Computed values

HfTa2N (P4/nmm)
functional: PET-OMat-S (machine-learned potential)
isotropic shear modulus μ (Hill approximation): 82.96 GPa
isotropic Young's modulus in the Voigt–Reuss–Hill (VRH) scheme: 219.2 GPa
single-crystal elastic constant C11: 286.3 GPa
single-crystal elastic constant C12: 148.1 GPa
single-crystal elastic constant C13: 164.0 GPa
single-crystal elastic constant C33: 322.2 GPa

scandium oxide Sc2O3 (R-3)
functional: PET-OMAD-S (machine-learned potential)
isotropic shear modulus μ (Hill approximation): 77.08 GPa
isotropic Young's modulus in the Voigt–Reuss–Hill (VRH) scheme: 196.1 GPa
single-crystal elastic constant C11: 311.1 GPa
single-crystal elastic constant C12: 123.5 GPa
single-crystal elastic constant C13: 74.33 GPa
single-crystal elastic constant C33: 185.5 GPa
measured: Sc2O3 (cubic, Ia-3): shear modulus 90 GPa (293 K), Young's modulus 220 GPa (293 K)

scandium tin telluride Sc2SnTe4 (Cmmm)
functional: PET-OMat-S (machine-learned potential)
isotropic shear modulus μ (Hill approximation): 24.95 GPa
isotropic Young's modulus in the Voigt–Reuss–Hill (VRH) scheme: 62.70 GPa
Poisson's ratio (Voigt–Reuss–Hill average): 0.257
longitudinal sound velocity vl (polycrystalline): 3.662 km/s
transverse wave speed cT in a polycrystalline solid: 2.095 km/s
Debye temperature derived from elastic moduli: 223.0 K

magnesium mercury zinc telluride MgHg2ZnTe4 (R3m)
functional: PBEsol
isotropic shear modulus μ (Hill approximation): 14.55 GPa
isotropic Young's modulus in the Voigt–Reuss–Hill (VRH) scheme: 39.09 GPa
single-crystal elastic constant C11: 64.96 GPa
single-crystal elastic constant C12: 32.21 GPa
single-crystal elastic constant C13: 27.76 GPa
single-crystal elastic constant C33: 69.45 GPa

NbV3CN3 (P3m1)
functional: PET-OMat-S (machine-learned potential)
isotropic shear modulus μ (Hill approximation): 217.9 GPa
isotropic Young's modulus in the Voigt–Reuss–Hill (VRH) scheme: 534.1 GPa
single-crystal elastic constant C11: 615.3 GPa
single-crystal elastic constant C12: 157.8 GPa
single-crystal elastic constant C13: 148.0 GPa
single-crystal elastic constant C33: 796.2 GPa

potassium iridium selenide KIrSe2 (R3m)
functional: PET-OMat-S (machine-learned potential)
isotropic shear modulus μ (Hill approximation): 30.26 GPa
isotropic Young's modulus in the Voigt–Reuss–Hill (VRH) scheme: 76.49 GPa
single-crystal elastic constant C11: 123.9 GPa
single-crystal elastic constant C12: 39.38 GPa
single-crystal elastic constant C13: 27.89 GPa
single-crystal elastic constant C33: 69.84 GPa

VMo3Ru4 intermetallic (P-6m2)
functional: HSE06
remark: doubtful
isotropic shear modulus μ (Hill approximation): 113.9 GPa
isotropic Young's modulus in the Voigt–Reuss–Hill (VRH) scheme: 303.0 GPa
single-crystal elastic constant C11: 456.3 GPa
single-crystal elastic constant C12: 252.1 GPa
single-crystal elastic constant C13: 172.8 GPa
single-crystal elastic constant C33: 567.4 GPa

ZrSiC2 (P6_3mc)
functional: PET-OMat-S (machine-learned potential)
isotropic shear modulus μ (Hill approximation): 55.41 GPa
isotropic Young's modulus in the Voigt–Reuss–Hill (VRH) scheme: 149.2 GPa
single-crystal elastic constant C11: 262.1 GPa
single-crystal elastic constant C12: 98.94 GPa
single-crystal elastic constant C13: 122.9 GPa
single-crystal elastic constant C33: 242.3 GPa

Ru2RhNiAl4 intermetallic (Pmm2)
functional: MACE-MPA-0 (machine-learned potential)
isotropic shear modulus μ (Hill approximation): 109.5 GPa
isotropic Young's modulus in the Voigt–Reuss–Hill (VRH) scheme: 275.5 GPa
Poisson's ratio (Voigt–Reuss–Hill average): 0.258
longitudinal sound velocity vl (polycrystalline): 6.730 km/s
transverse wave speed cT in a polycrystalline solid: 3.844 km/s
Debye temperature derived from elastic moduli: 538.0 K

Co5NiAl2 intermetallic (I4/mmm)
functional: MEAM (force field)
isotropic shear modulus μ (Hill approximation): 109.5 GPa
isotropic Young's modulus in the Voigt–Reuss–Hill (VRH) scheme: 278.5 GPa
largest normal-mode wavenumber at the simulation cell's Brillouin-zone center: 345.8 1/cm
Poisson's ratio (Voigt–Reuss–Hill average): 0.272
longitudinal sound velocity vl (polycrystalline): 6.983 km/s
transverse wave speed cT in a polycrystalline solid: 3.909 km/s

scheelite-type ScVO4 (I41/a)
functional: r2SCAN
isotropic shear modulus μ (Hill approximation): 52.19 GPa
isotropic Young's modulus in the Voigt–Reuss–Hill (VRH) scheme: 142.4 GPa
single-crystal elastic constant C11: 309.4 GPa
single-crystal elastic constant C12: 147.0 GPa
single-crystal elastic constant C13: 110.6 GPa
single-crystal elastic constant C33: 238.7 GPa

Zn2Cd2OTe3 (C2)
functional: PBEsol
isotropic shear modulus μ (Hill approximation): 18.54 GPa
isotropic Young's modulus in the Voigt–Reuss–Hill (VRH) scheme: 50.17 GPa
Poisson's ratio (Voigt–Reuss–Hill average): 0.353
longitudinal sound velocity vl (polycrystalline): 3.637 km/s
transverse wave speed cT in a polycrystalline solid: 1.733 km/s
Debye temperature derived from elastic moduli: 197.5 K

Pt6Ge2Si (P-62m)
functional: MACE-MPA-0 (machine-learned potential)
isotropic shear modulus μ (Hill approximation): 32.66 GPa
isotropic Young's modulus in the Voigt–Reuss–Hill (VRH) scheme: 92.94 GPa
single-crystal elastic constant C11: 262.8 GPa
single-crystal elastic constant C12: 211.5 GPa
single-crystal elastic constant C13: 174.8 GPa
single-crystal elastic constant C33: 207.8 GPa

YAuOS (Cmme)
functional: MACE-MPA-0+D3(BJ) (machine-learned potential)
isotropic shear modulus μ (Hill approximation): 41.41 GPa
isotropic Young's modulus in the Voigt–Reuss–Hill (VRH) scheme: 107.7 GPa
Poisson's ratio (Voigt–Reuss–Hill average): 0.300
longitudinal sound velocity vl (polycrystalline): 4.204 km/s
transverse wave speed cT in a polycrystalline solid: 2.245 km/s
Debye temperature derived from elastic moduli: 291.1 K

ScTiNbAu intermetallic (P4mm)
functional: PET-OMat-S (machine-learned potential)
isotropic shear modulus μ (Hill approximation): 28.54 GPa
isotropic Young's modulus in the Voigt–Reuss–Hill (VRH) scheme: 78.70 GPa
single-crystal elastic constant C11: 122.8 GPa
single-crystal elastic constant C12: 102.8 GPa
single-crystal elastic constant C13: 95.96 GPa
single-crystal elastic constant C33: 140.3 GPa

AgCuHgGeSe4 (I-4)
functional: PET-MAD-S 1.6+D3(BJ) (machine-learned potential)
isotropic shear modulus μ (Hill approximation): 15.86 GPa
isotropic Young's modulus in the Voigt–Reuss–Hill (VRH) scheme: 43.48 GPa
single-crystal elastic constant C11: 70.26 GPa
single-crystal elastic constant C12: 52.04 GPa
single-crystal elastic constant C13: 48.81 GPa
single-crystal elastic constant C33: 65.36 GPa

Cu2GeSe2Te (Imm2)
functional: PET-MAD-S 1.6 (machine-learned potential)
isotropic shear modulus μ (Hill approximation): 25.42 GPa
isotropic Young's modulus in the Voigt–Reuss–Hill (VRH) scheme: 66.88 GPa
Poisson's ratio (Voigt–Reuss–Hill average): 0.315
longitudinal sound velocity vl (polycrystalline): 4.038 km/s
transverse wave speed cT in a polycrystalline solid: 2.097 km/s
Debye temperature derived from elastic moduli: 244.9 K

SrAu5 (F-43m)
functional: PBEsol
isotropic shear modulus μ (Hill approximation): 33.47 GPa
isotropic Young's modulus in the Voigt–Reuss–Hill (VRH) scheme: 91.53 GPa
single-crystal elastic constant C11: 149.5 GPa
single-crystal elastic constant C12: 97.72 GPa
single-crystal elastic constant C44: 39.73 GPa
Poisson's ratio (Voigt–Reuss–Hill average): 0.367

In3B2P2As3 (R3m)
functional: PBEsol
isotropic shear modulus μ (Hill approximation): 32.20 GPa
isotropic Young's modulus in the Voigt–Reuss–Hill (VRH) scheme: 84.21 GPa
single-crystal elastic constant C11: 101.2 GPa
single-crystal elastic constant C12: 51.69 GPa
single-crystal elastic constant C13: 45.13 GPa
single-crystal elastic constant C33: 189.3 GPa

PtPd2Li intermetallic (P4/mmm)
functional: PET-MAD-S 1.6 (machine-learned potential)
isotropic shear modulus μ (Hill approximation): 50.02 GPa
isotropic Young's modulus in the Voigt–Reuss–Hill (VRH) scheme: 134.4 GPa
single-crystal elastic constant C11: 175.1 GPa
single-crystal elastic constant C12: 111.9 GPa
single-crystal elastic constant C13: 133.0 GPa
single-crystal elastic constant C33: 190.4 GPa

Sr4ZnCuO6 (C2/m)
functional: PBEsol
isotropic shear modulus μ (Hill approximation): 54.62 GPa
isotropic Young's modulus in the Voigt–Reuss–Hill (VRH) scheme: 139.4 GPa
maximum spin magnetic moment on a single atom: 0.496 Bohr magnetons
Poisson's ratio (Voigt–Reuss–Hill average): 0.276
longitudinal sound velocity vl (polycrystalline): 5.654 km/s
transverse wave speed cT in a polycrystalline solid: 3.146 km/s

Hf3Te2Se (R32)
functional: optB88-vdW
isotropic shear modulus μ (Hill approximation): 60.70 GPa
isotropic Young's modulus in the Voigt–Reuss–Hill (VRH) scheme: 153.2 GPa
single-crystal elastic constant C11: 153.1 GPa
single-crystal elastic constant C12: 67.86 GPa
single-crystal elastic constant C13: 85.66 GPa
single-crystal elastic constant C33: 192.3 GPa

VTaCN (P31m)
functional: PET-OMat-S (machine-learned potential)
isotropic shear modulus μ (Hill approximation): 146.9 GPa
isotropic Young's modulus in the Voigt–Reuss–Hill (VRH) scheme: 374.0 GPa
single-crystal elastic constant C11: 444.2 GPa
single-crystal elastic constant C12: 205.3 GPa
single-crystal elastic constant C13: 142.0 GPa
single-crystal elastic constant C33: 613.9 GPa

lead cadmium tin selenide Pb2CdSnSe4 (R-3m)
functional: PET-OMat-S (machine-learned potential)
isotropic shear modulus μ (Hill approximation): 18.49 GPa
isotropic Young's modulus in the Voigt–Reuss–Hill (VRH) scheme: 49.23 GPa
single-crystal elastic constant C11: 68.55 GPa
single-crystal elastic constant C12: 36.98 GPa
single-crystal elastic constant C13: 39.18 GPa
single-crystal elastic constant C33: 71.28 GPa